First-principles data

Q: What does HISS give for LaPo in Fm-3m (remark: doubtful: the k-mesh, or the interpolation on it, may be too coarse)?
A: The near-Fermi-level density of states (DOS, window half-width ≈ 0.4 eV) is 0.651 states/eV per atom.

Task: estimate the r2SCAN result for K substituting for Ba in BaPbSn2O6 in Pmm2 (1 in 4).
Answer: energy of substitution 4.8 eV

Task: estimate the PET-MAD-S 1.6+D3(BJ) (machine-learned potential) result for In₃PAsSb in Pm.
Answer: E_form -0.3 eV atom⁻¹

Q: What does optB88-vdW give for the (100) surface of SrMg2AuGa in I4mm (4.4 Å film)?
A: The near-Fermi-level density of states (DOS, window half-width ≈ 0.2 eV) is 0.645 states/eV per atom.